* Pd6Se (101) surface [Pnma]: r2SCAN+rVV10 work function Φ 4.96 eV
* Ag2HgGeTe3S [Cm], neutral Te vacancy, Te-rich: r2SCAN+rVV10 defect formation energy 1.47 eV